{"formula": "CaMg3Zn8", "sg": "Cm", "case": "aluminum incorporated on the magnesium sublattice (next to 3 Ca, 1 Mg and 12 Zn), 1-in-9 replacement", "xc": "OFR2", "average DOS within approximately ±0.4 eV of the Fermi level [states/eV per atom]": 0.305}
{"formula": "Pd3Ag2S", "sg": "P4132", "case": "neutral Pd-on-S antisite, 24-atom cell", "xc": "MS-PBEl", "average DOS within approximately ±0.4 eV of the Fermi level [states/eV per atom]": 0.417}
{"formula": "Ta2Nb2MoP5", "sg": "P-6m2", "case": "neutral Mo interstitial, 30-atom cell", "xc": "PBEsol", "average DOS within approximately ±0.4 eV of the Fermi level [states/eV per atom]": 0.419}
{"formula": "CaLaN4", "sg": "C2", "xc": "HSE06", "average DOS within approximately ±0.4 eV of the Fermi level [states/eV per atom]": 0.367}
{"formula": "ScCoZn", "sg": "P31m", "case": "Ir substituting for Co (next to 6 Sc and 3 Zn), 1 in 9", "xc": "r2SCAN", "average DOS within approximately ±0.4 eV of the Fermi level [states/eV per atom]": 0.711}
{"formula": "AgAl", "sg": "P6_3/m", "xc": "SCAN+rVV10", "remark": "doubtful", "average DOS within approximately ±0.4 eV of the Fermi level [states/eV per atom]": 0.190}
{"formula": "Ir3Ti4", "sg": "P6_3/m", "xc": "r2SCAN+SOC", "average DOS within approximately ±0.4 eV of the Fermi level [states/eV per atom]": 0.598}
{"formula": "HfN4Zr3", "sg": "P-6m2", "case": "neutral hafnium on the zirconium site (site 2 of 2), 32-atom host supercell", "xc": "HSE06", "average DOS within approximately ±0.4 eV of the Fermi level [states/eV per atom]": 0.204}
{"formula": "GaN2SnZr4", "sg": "P-6m2", "case": "neutral gallium on the zirconium site (site 1 of 2), 32-atom host supercell", "xc": "HSE06", "average DOS within approximately ±0.4 eV of the Fermi level [states/eV per atom]": 0.335}
{"formula": "CuSe4Ta4Te4", "sg": "F-43m", "case": "neutral vacant selenium site, 52-atom host supercell", "xc": "r2SCAN", "average DOS within approximately ±0.4 eV of the Fermi level [states/eV per atom]": 0.625}
{"formula": "AuSn3Sr2Zn4", "sg": "C222", "case": "cadmium incorporated on the zinc sublattice (site 2 of 3), 1-in-12 replacement", "xc": "AM05", "average DOS within approximately ±0.4 eV of the Fermi level [states/eV per atom]": 0.335}
{"formula": "ReSe8Ta3", "sg": "Imm2", "case": "neutral vacant selenium site (site 1 of 4), 24-atom host supercell", "xc": "r2SCAN+rVV10", "average DOS within approximately ±0.4 eV of the Fermi level [states/eV per atom]": 0.436}
{"formula": "molybdenum diphosphide", "sg": "Cmc2_1", "xc": "v2-sregTM", "average DOS within approximately ±0.4 eV of the Fermi level [states/eV per atom]": 0.182}
{"formula": "Y2NiSi2", "sg": "C2/m", "xc": "PBEsol", "average DOS within approximately ±0.4 eV of the Fermi level [states/eV per atom]": 0.661}
{"formula": "La6RhSn2", "sg": "P31m", "xc": "r2SCAN", "average DOS within approximately ±0.4 eV of the Fermi level [states/eV per atom]": 1.189}
{"formula": "Cu7FeIn2Mg2", "sg": "Pm", "case": "distant dopant pair", "xc": "PBEsol", "average DOS within approximately ±0.4 eV of the Fermi level [states/eV per atom]": 0.571, "spin polarisation in the vicinity of the Fermi level [%]": -25.63, "net spin magnetisation per cell [μ_B]": 4.791, "highest spin moment of any atom [μ_B]": 2.427, "E_int of the pair (< 0 for attraction) [eV]": 0.147}
{"formula": "MoV11", "sg": "Immm", "xc": "HSE06", "average DOS within approximately ±0.4 eV of the Fermi level [states/eV per atom]": 1.184}
{"formula": "Ti2MoBi", "sg": "P4/mmm", "case": "neutral Bi vacancy, 32-atom cell", "xc": "LAK", "average DOS within approximately ±0.4 eV of the Fermi level [states/eV per atom]": 0.628}
{"formula": "Cl6CrCs2Pb", "sg": "I4/m", "xc": "HSE06", "average DOS within approximately ±0.4 eV of the Fermi level [states/eV per atom]": 0.003, "highest spin moment of any atom [μ_B]": 3.569}
{"formula": "In3La3NiPt2", "sg": "P31m", "case": "neutral vacant indium site, 27-atom host supercell", "xc": "r2SCAN+rVV10", "remark": "doubtful: the average over energy may be far from the value at the Fermi level itself, and can even change the other way", "average DOS within approximately ±0.4 eV of the Fermi level [states/eV per atom]": 0.651}
{"formula": "Ge5Si2C", "sg": "Cmm2", "case": "neutral C vacancy, 32-atom cell", "xc": "r2SCAN", "remark": "doubtful: a label or description may not fit the structure that was computed", "average DOS within approximately ±0.4 eV of the Fermi level [states/eV per atom]": 0.171}
{"formula": "Ga3Ir2Sc3", "sg": "P31m", "xc": "HSE06", "average DOS within approximately ±0.4 eV of the Fermi level [states/eV per atom]": 0.504}
{"formula": "La2Sb", "sg": "Pnma", "xc": "LDA", "average DOS within approximately ±0.4 eV of the Fermi level [states/eV per atom]": 1.045}
{"formula": "GeIn2STe2", "sg": "P3m1", "case": "neutral vacant tellurium site (next to 6 In), 24-atom host supercell", "xc": "PBEsol", "average DOS within approximately ±0.4 eV of the Fermi level [states/eV per atom]": 0.353}
{"formula": "Ir3Zn7", "sg": "P-1", "case": "aluminum incorporated on the zinc sublattice (site 4 of 4), 1-in-21 replacement", "xc": "r2SCAN", "average DOS within approximately ±0.4 eV of the Fermi level [states/eV per atom]": 0.309}
{"formula": "NbS8TaW2", "sg": "P3m1", "case": "neutral lithium at an interstitial site, 36-atom host supercell", "xc": "HISS", "average DOS within approximately ±0.4 eV of the Fermi level [states/eV per atom]": 0.340}
{"formula": "Ca3CoIn3Sn2", "sg": "P-62m", "case": "neutral In-on-Ca antisite, 27-atom cell", "xc": "r2SCAN+rVV10", "average DOS within approximately ±0.4 eV of the Fermi level [states/eV per atom]": 0.321}
{"formula": "FeSi", "sg": "Pm-3m", "case": "Ag substituting for Fe, 3.7% Ag", "xc": "r2SCAN", "remark": "doubtful", "average DOS within approximately ±0.4 eV of the Fermi level [states/eV per atom]": 0.456}
{"formula": "CrF2MnO2", "sg": "Cmmm", "xc": "rVV10", "average DOS within approximately ±0.4 eV of the Fermi level [states/eV per atom]": 0.301, "spin polarisation in the vicinity of the Fermi level [%]": 86.28, "highest spin moment of any atom [μ_B]": 3.464}
{"formula": "Al6Ir3Rh", "sg": "P3m1", "case": "neutral vacant aluminum site (site 3 of 6), 30-atom host supercell", "xc": "vdW-DF2", "average DOS within approximately ±0.4 eV of the Fermi level [states/eV per atom]": 0.472}
{"formula": "Ni4Cu3In3", "sg": "P-3m1", "case": "Zn substituting for Cu (6-fold site), 1 in 9", "xc": "r2SCAN-L", "average DOS within approximately ±0.4 eV of the Fermi level [states/eV per atom]": 0.579}
{"formula": "Ti5Sn2", "sg": "C2/m", "xc": "PBEsol", "average DOS within approximately ±0.4 eV of the Fermi level [states/eV per atom]": 1.154}